Simulation summary

monoclinic Hg7P6Br4 (P21/c, monoclinic) was studied in r2SCAN + SOC, where its r2SCAN gap with the coupling equals 1.93 eV. Within r2SCAN + SOC, tetragonal Cs2TlLaO4 (I-4, tetragonal) is found to have a r2SCAN gap with the coupling of 2.37 eV. CsCrO3Cl (Pnma) was studied in r2SCAN + SOC, where its r2SCAN gap with the coupling equals 3.12 eV. trigonal BaVSbO6 (P-31c, trigonal) was studied in r2SCAN + SOC, where its r2SCAN gap with the coupling equals 1.99 eV.